{"compound": "the transition state of the gas-phase protolysis IrCp(CO)2 + HCOOH → Ir(HCOO)(CO)2 + CpH", "system": "singlet path", "method": "ωB97X-D3(BJ)", "Ir-C distance (breaking bond) [Å]": 2.37, "Mayer bond order (MBO) of the Ir–C bond being broken": 0.81, "H-O distance (breaking bond) [Å]": 1.23, "Mayer bond order (MBO) of the H–O bond being broken": 0.45, "distance between the Ir and O atoms of the bond being made [Å]": 2.11, "Mayer bond order (MBO) of the Ir–O bond being formed": 0.38}
{"compound": "Si–N scission by HF2⁻(aq) in SiH3-NHSiH3 (H-rich nitride/polysilazane cluster model)", "system": "associative attack at 1 molar etchant, with 3 more water molecules included explicitly", "method": "ωB97M-V/C-PCM//B3LYP-D4", "remark": "this method missed its lab check; no saddle was found, so a constrained structure stands in for it", "Gibbs free energy of TS2 (Si–N bond cleavage) relative to the separated reactants at 25 °C [kJ/mol]": 16.7}
{"compound": "the reaction CCHCHCO* → CCHCHC* + O* on Rh(111)", "method": "harmonic transition-state theory on RPBE//rev-vdW-DF2", "lg(k_fwd/s⁻¹) at 200 °C": -4.3, "lg(k_fwd/s⁻¹) at 300 °C": -1.2, "lg(k_fwd/s⁻¹) at 400 °C": 1.0, "300 °C reverse rate constant per site at unit coverages, log10(k/s⁻¹)": -0.4}
{"compound": "bare (111) face of copper", "system": "reaction AlMe3 → AlMe2* + Me* (AlMe3 = trimethylaluminium) at a full inhibitor layer of butanethiol (bound by BuSH → C4H9S* + ½ H2; 6.1 per nm²), less one molecule per cell,, 10 Pa gas pressure, 1.48 nm² cell", "method": "transition-state theory on r²SCAN+rVV10", "remark": "not checked against measurements; from a constrained structure, not a true saddle; the top may be a constrained point on the way into the layer; with estimated vibrations", "log10 of the first-order pre-exponential factor for reaction of the adsorbed species in s⁻¹ at 250 °C": 13.1, "log10 of the surface reaction rate constant relative to the adsorbed state, k in s⁻¹, T = 250 °C": 8.8}
{"compound": "the reaction Ru(C2H5)Cp(CO)2(g) + 19 O3(g) → Ru(s) + 7 CO2(g) + 2 CO(g) + 19 O2(g) + 5 H2O(g)", "method": "RPBE//rev-vdW-DF2", "remark": "this method missed its lab check, putting depositions too far uphill", "electronic contribution to the reaction energy [eV]": -65.51, "ΔG_rxn (200 °C, each gas at 1 bar) [eV]": -74.23, "ΔG_rxn (300 °C, each gas at 1 bar) [eV]": -76.09, "ΔG_rxn (400 °C, each gas at 1 bar) [eV]": -77.91}
{"compound": "gaseous ScI", "system": "name: scandium monoiodide", "method": "ωB97M-V//ωB97X-D3(BJ)", "remark": "not checked against measurements; a ground state's spin is unsure", "VIE [eV]": 6.36, "IP_ad [eV]": 6.34, "adiabatic electron affinity [eV]": 1.35}
{"compound": "initially bare Al(110), after adsorbing 6.7 F per nm²", "system": "reaction 1/2 F2(g) → F(surface), 0.90 nm² cell", "method": "RPBE//r²SCAN+rVV10", "remark": "r2SCAN+rVV10 missed its lab check; a rebuilt layer, which a real surface needn't reach", "cumulative average reaction energy up to this coverage, starting from zero [eV]": -4.25, "mean reaction energy between 4.4 nm⁻² and this coverage [eV]": -4.21}
{"compound": "Sc–Cs pair (neutral atoms, isolated)", "system": "positive sign corresponds to δ+ on Cs, lowest electronic state obtained", "method": "scalar-relativistic r²SCAN", "dipole moment at R = 0.6 Å [D]": -5.05, "dipole moment at R = 0.7 Å [D]": -3.02, "dipole moment at R = 0.8 Å [D]": -1.26, "dipole moment at R = 0.9 Å [D]": 0.13, "dipole moment at R = 1 Å [D]": 1.96, "dipole moment at R = 1.1 Å [D]": 1.64}
{"compound": "single Sb adatom on the Mo(110) surface", "method": "RPBE", "remark": "the same calculation in r2SCAN+rVV10 missed its lab check on barriers", "adatom migration barrier for hopping in the most favourable direction [eV]": 0.544}
{"compound": "AlN(10-10), with one OH on each top Al and one H on each top N, after adsorbing 4.3 HCl per nm²", "system": "0.93 nm^2 surface supercell", "method": "HSE06//r²SCAN+rVV10", "remark": "a rebuilt layer, which a real surface needn't reach; the starting surface has a lower form", "vacuum-referenced VBM of the slab's upper half [eV]": -8.24, "E_LUMO − E_vac for the upper half of the slab [eV]": -2.79}
{"compound": "zincblende InP", "system": "substitutional Au on the In site, μ_tot(q = 0) = 2 μB, μ_tot(q = -1) = 1 μB", "method": "DD-r²SCAN", "remark": "the spin is unsure; such values missed their lab check", "lattice relaxation energy in charge state 0, starting from the relaxed structure of charge state -1 [eV]": 0.13, "Huang–Rhys S of the final charge state 0 after a vertical transition at the geometry of charge state -1": 11, "effective vibrational energy ħΩ of the charge 0 state along the 0/-1 configuration coordinate [meV]": 10, "lattice relaxation energy in charge state -1, starting from the relaxed structure of charge state 0 [eV]": 0.14, "Huang–Rhys S of the final charge state -1 after a vertical transition at the geometry of charge state 0": 11, "effective vibrational energy ħΩ of the charge -1 state along the 0/-1 configuration coordinate [meV]": 10}
{"compound": "wurtzite GaN co-doped with Ca (16.7% of cation sites) and Hf (16.7% of cation sites)", "system": "(0001)-oriented film at 0% biaxial strain, single Ga32Ca8Hf8N48 special quasirandom structure", "method": "PBEsol", "remark": "not checked against measurements", "a lattice parameter [Å]": 3.349, "c lattice parameter [Å]": 5.290}